Calculated properties

Ca2PtAs2 [C2/m, no. 12]
functional: PET-OMat-S (machine-learned potential)
remark: without LO-TO splitting
highest optical phonon frequency at Γ: 244 cm⁻¹

Au9Sn [C2/m, no. 12]
functional: DFT-PBEsol
remark: without LO-TO splitting
highest optical phonon frequency at Γ: 138 cm⁻¹